Compound	Space group	Functional	Result
LiUCl<sub>6</sub>	R-3	r2SCAN+rVV10	calculated least direct gap 1.64 eV
SrBr2·H2O	Pnma	HSE06	calculated least direct gap 5.62 eV; calculated band gap with spin-orbit coupling 5.49 eV
LaTeCl	Pnma	HSE06+D3	calculated least direct gap 1.41 eV; density 6.20 g/cm³; energy above competing phases -30 meV/atom
TlGe2I5	I4/mcm	HSE06	calculated least direct gap 1.83 eV